{"formula": "Ti4IrAu", "sg": "P4/mmm", "xc": "PET-OMAD-S (machine-learned potential)", "remark": "doubtful: it relaxed to a cell whose proportions differ from the given one's by over 8%", "ΔHf [eV per atom]": -0.5}